bare (-111) surface of monoclinic ZrO2, surface Zr atom (bonded to 6 O, and to Cl of the adsorbate; 0.8 Å below the adsorbate-free surface's top heavy atom; one of 3 alike) beside the adsorbed product of the step SiCl3* → SiCl2* + Cl* (earlier: Si2Cl6 dissociates at its bond to SiCl3; SiCl3 = trichlorosilyl), surface coverage 0.75 nm⁻² / r2SCAN on r2SCAN+rVV10 geometries (remark: the product may have lower forms) / ground-state QTAIM charge of Zr 2.63 e / Bader charge of Zr with the core hole (hole charge included) 2.67 e / full span of initial-state Zr 3d5/2 XPS shifts within the set of like atoms (highest − lowest) 0.44 eV